Computed values

Compound; Symmetry; System; Theory; Remark; Result; expt.
MgMnGe; #129; (001) facet, 6.4 Å thick; DFT-PBEsol; -; E_vac − EF 3.56 eV; -
Ti2VCN2; #164; substitutional Bi on the vanadium site, site fraction 1/4; DFT-r2SCAN; doubtful: it includes the strain energy of another functional's geometry; substitution energy 6.76 eV; -
Hf2ZrSeS5; -; sheet; DFT-PBE; -; E_vac − E_CBM 5.10 eV; -
Na2SrCdSb2; Pmc21; neutral Cd-on-Sr antisite, 24-atom cell, from the pure elements; DFT-PBEsol; -; formation enthalpy 2.57 eV; -
In2SbBi; P21/m; -; DFT-PBEsol; doubtful; density of states within about 0.2 eV of the Fermi energy 0.266 states/eV per atom; -
LaCuSb2; P4/nmm; -; DFT-PBE; -; density of states within about 0.2 eV of the Fermi energy 0.322 states/eV per atom; -
LiF; Fm-3m; (001) surface, 4.0 Å film; rSCAN; doubtful: it includes the strain energy of another functional's geometry; γ_surf 0.45 J m-2; LiF (Fm-3m): surface energy = 0.34 J/m² (experimental)
GeBi2Te4; #166; substitutional Sb on the Ge site, site fraction 1/4; DFT (LDA); -; substitution energy 0.38 eV; -